Calculated properties

At the r²SCAN level, Pb4HgS5 (space group I4/mmm) (remark: doubtful: the gap is so narrow that the bands may be inverted) shows an average electron effective mass of 0.22 m₀.
According to PBEsol, double perovskite Sr2YTaO6 (under 4 GPa) has an average electron effective mass of 0.74 m₀.
At the PBEsol level, ordered Ga0.4In0.6N (space group C2/m) shows an average electron effective mass of 0.22 m₀.
At the r²SCAN level, ordered Si0.5Ge0.5O2 (space group Cmmm) shows an average electron effective mass of 0.36 m₀.
Experiment gives Nb2O5 (α) an electron mass of 4 m_e (oxygen-deficient, n-type, Seebeck effect). According to HSE06+D3, Nb2O5 (space group P-1) has an average electron effective mass of 1.00 m₀.
According to rVV10, S2As2O9 (space group P21/c) (under 0.5 GPa) (remark: doubtful) has an average electron effective mass of 1.28 m₀.
In experiments on unstrained Si (phase not stated), the electron mass is 0.19 m_e (smallest effective mass). According to LDA, Si (space group C2/m) ((010)-plane biaxial strain: +2.4%) has an average electron effective mass of 0.27 m₀.
At the PBEsol level, K2NaLaF6 (space group I4/m) ((001)-plane biaxial strain: +0.75%) shows an average electron effective mass of 0.57 m₀.
According to r²SCAN, Cs2AuAs (space group Cmcm) has an average electron effective mass of 0.42 m₀.
According to HSE12s, LiTiPtGa (space group F-43m) (fixed LiZrPtGa cell) has an average electron effective mass of 2.29 m₀.
According to LDA, C10H12P2O8S2 (space group P-1) (remark: doubtful) has an average electron effective mass of 2.68 m₀.
At the SCC-DFTB+LJ (tight binding) level, C46H44N6O2 (space group P-1) (remark: doubtful) shows an average electron effective mass of 5.51 m₀.
According to r2SCAN+rVV10, Al4Te2SeS (space group R3m) has an average electron effective mass of 0.45 m₀.
At the rev-vdW-DF2 level, S (space group Pnnm) shows an average electron effective mass of 0.60 m₀.
At the LDA level, NaP3O4Br2 (space group Amm2) (remark: doubtful: it relaxed to a cell whose proportions differ from the given one's by over 8%) shows an average electron effective mass of 0.36 m₀.
At the rev-vdW-DF2 level, HfCl4 (space group P2/c) shows an average electron effective mass of 2.52 m₀.
According to r²SCAN, LiTaS3 (space group Pnma) has an average electron effective mass of 0.82 m₀.
According to PBEsol, MgBAsO5 (space group P3121) has an average electron effective mass of 0.43 m₀.
According to rev-vdW-DF2, demicheleite-(Br) (BiSBr) ((010)-plane biaxial strain: +1.2%) has an average electron effective mass of 0.38 m₀.
At the GLLB-SC level, TlHBr2 (space group I4/mcm) ([110], [001] shear strain component = +1.5%) shows an average electron effective mass of 0.36 m₀.
According to r2SCAN+D3(BJ), C5H4N2O2 (space group P21/m) (remark: doubtful) has an average electron effective mass of 2.96 m₀.
According to rev-vdW-DF2, TlInCl6 (space group C2) ((001)-plane biaxial strain: -2.4%) has an average electron effective mass of 0.65 m₀.
At the LDA level, ordered Mg0.5Cd0.5S0.5Se0.25Te0.25 (space group Amm2) shows an average electron effective mass of 0.15 m₀.
At the PBEsol level, RbNaZnS2 (space group C2/c) shows an average electron effective mass of 0.26 m₀.
According to r²SCAN, ilmenite-type ZnTiO3 (space group R-3) (uniaxial [0001] strain of +1%) (remark: doubtful) has an average electron effective mass of 3.08 m₀.
At the rev-vdW-DF2 level, W3CrO12 (space group Cm) (under 20 GPa) (remark: doubtful) shows an average electron effective mass of 1.19 m₀.
According to MVS, C18H12N4 (space group P-1) (at 1 GPa) has an average electron effective mass of 1.20 m₀.
According to LDA, Mg4Pb3S6Se (space group R3m) has an average electron effective mass of 0.77 m₀.
According to PBEsol, Ag2CdSiS2Se2 (space group C2) ((001)-plane biaxial strain: +1.6%) has an average electron effective mass of 0.12 m₀.
At the PBEsol level, MgV2O5 (space group Cmcm) (-2.4% uniaxial strain along [001]) shows an average electron effective mass of 2.41 m₀.
At the LMBJ level, YScGa2N4 (space group I-4m2) (remark: doubtful) shows an average electron effective mass of 0.58 m₀.
According to rSCAN, Pb3HgS3Se (space group R3m) (remark: doubtful: the k-points may have missed a band edge, or a crossing of bands) has an average electron effective mass of 0.24 m₀.